First-principles data

Task: estimate the r2SCAN meta-GGA result for CaLa₂Pt in Cmcm.
Answer: intraband plasma frequency 2.45 eV, Fermi velocity vF (rms) 2.90 ×10⁵ m/s, ρ·λ 25.5 ×10⁻¹⁶ Ω m², plasma frequency along the direction where it is lowest 2.18 eV, largest intraband plasma frequency 2.59 eV and resistivity–mean free path product along the best axis 22.3 ×10⁻¹⁶ Ω m²

Task: estimate the r2SCAN meta-GGA result for Sc₈NiCu₂ in C2/m.
Answer: compression modulus 74 GPa

Task: estimate the r2SCAN+rVV10 shifted to the HSE06 gap result for K2As3 in Fmmm.
Answer: refractive index along the a axis at 589 nm 2.05, refractive index for 589 nm light polarised parallel to the b-axis 1.87 and refractive index for 589 nm light polarised parallel to the c-axis 1.00

Task: estimate the r2SCAN meta-GGA result for the 119Sn nuclear gamma resonance (NGR) spectrum of TiMnSn in P6₃/mmc.
Answer: δ(Sn) relative to CaSnO₃ or SnO₂ 1.58 mm/s, QS(Sn) -0.87 mm/s, electric field gradient Vzz at Sn 10.5 ×10²¹ V/m² and Sn quadrupolar asymmetry parameter ηQ 0.00